Simulation summary

transition-state theory on optB88-vdW//r2SCAN+rVV10 predicts that the reaction N-H* + IiPr → N* and (IiPr·H)* (IiPr = 1,3-diisopropylimidazol-2-ylidene) on a-Si3N4 with 4.3 NH2/nm² and 4.3 NH/nm² (10 Pa gas pressure, 2.33 nm² cell) (remark: r2SCAN+rVV10 missed its lab check on sticking probabilities; its edge-sharing tetrahedra may be unusually reactive; one patch of a glass that a learned potential made; the slab has a lower form) has an Arrhenius activation energy of the surface reaction starting from the adsorbed state at 250 °C of 0.40 eV, a log10 of the rate constant from the adsorbed state in s⁻¹ at 250 °C of 8.4, a log10 of the backward rate constant (s⁻¹) at 250 °C of 11.8 and a log10 of the forward rate per site in s⁻¹ at 250 °C, ignoring the reverse reaction of 4.3.
r2SCAN+rVV10 gives As substituting for Si at the coincidence interface of C54 TiSi2(001) with two sheets of graphene (one solute atom per 0.59 nm², matched at 1:4 surface cells, rotated by 0.1°, graphene strained by -2.8% and -3.4%, with a the shortest axis and c the longest) (remark: not checked against measurements; an idealized interface, with no sites tried inside the graphene) a surface segregation energy of a substitutional solute from bulk TiSi2 onto the TiSi2 fracture surface (< 0 when bound) of -0.80 eV.